First-principles data

Task: estimate the r2SCAN meta-GGA result for tetragonal Cu$_{5}$Au$_{4}$ (I4/mmm).
Answer: states at Fermi level with spin-orbit coupling 0.27 per eV per atom

Task: estimate the r2SCAN meta-GGA result for monoclinic Sr$_{3}$Pd$_{4}$Ge$_{2}$ (C2/m).
Answer: states at the Fermi level 0.49 per eV per atom

Q: What does r2SCAN+rVV10 shifted to the HSE06 gap give for KC4O3SF9 (P-1)?
A: The onset of direct absorption at 1 per μm is 7.79 eV, the calculated onset above band gap is 0.20 eV, the onset of direct absorption at 10 per μm is 8.20 eV, the direct absorption at 589 nm is 0.00 per μm and the efficiency of an ideal solar cell 0.5 μm thick by direct absorption is 0.0 %.

Task: estimate the r2SCAN meta-GGA result for the sodium uranium sulfide Na3US4 (P2/c).
Answer: net moment 0.00 μB per atom

Q: What does r2SCAN+U give for monoclinic MnGaAm$_{2}$O$_{6}$ (P2$_{1}$/c)?
A: The electrons per atom (filled shells, Am 6d) is 1.1, the band centre from the valence band top (filled shells, Am 6d) is -4.77 eV, the electrons per atom (filled shells, Am 5f) is 6.2, the band centre from the valence band top (filled shells, Am 5f) is -0.90 eV, the electrons per atom (filled shells, O 2p) is 4.9 and the band centre from the valence band top (filled shells, O 2p) is -4.20 eV.

Task: estimate the r2SCAN meta-GGA result for monoclinic Cs$_{3}$GaO$_{3}$ (C2/m).
Answer: distance to the next valence band 0.00 eV

Task: estimate the r2SCAN+rVV10 result for monoclinic Co$_{3}$PtTe$_{8}$ (C2/m).
Answer: energy of formation -0.23 eV per atom

Q: What does r2SCAN meta-GGA give for ScV2Ru5B2 (Cmmm)?
A: The mean Bader charge (Sc) is 1.58 e, the mean Bader charge (V) is 1.18 e, the mean Bader charge (Ru) is -0.68 e and the mean Bader charge (B) is -0.29 e.